{"compound": "tetragonal ordered CdSe0.8Te0.2", "space_group": "I-4", "system": "(100) surface plane, 14.6 Å film", "method": "GAM", "electron affinity χ [eV]": 4.64}
{"compound": "NdTeCl", "system": "(001) slab, about 8 Å thick, with Se for the outermost Te", "method": "HSE06", "calculated electronic band gap [eV]": 1.81}
{"compound": "monoclinic In3Ga3PSb5", "space_group": "Cm", "system": "lead-for-indium substitution (Pb_In) (next to 1 P and 3 Sb), 1 in 9", "method": "HSE06", "remark": "doubtful", "substitution energy [eV]": 1.37}
{"compound": "monoclinic MnAt2", "space_group": "C2/m", "system": "neutral interstitial lithium (Li_i), 36-atom cell", "method": "DD-r²SCANH", "calculated largest energy gap near the Fermi level [eV]": 2.597, "total spin magnetic moment of the cell [μB]": 1, "largest local spin magnetic moment μ_spin [μB]": 4.580}